DFT results

HfZn8 intermetallic [I4/mmm], (110) surface plane, 11.7 Å film
functional: MACE-MPA-0 (machine-learned potential)
surface energy: 0.96 J/m2